LaScGeN2O2 in P3m1 | MS-PBEl | cell volume per atom: 16.1 Å^3/atom
B20 CoSi in P213, -1.5% biaxial strain parallel to (110) | DFT-r2SCAN | cell volume per atom: 10.3 Å^3/atom
BaCu2SiSe4 in I222 | DFT-PBEsol | cell volume per atom: 24.2 Å^3/atom
Cd3Zn2STe4 in Cm, under 2 GPa | DFT-HSE06 | cell volume per atom: 29.3 Å^3/atom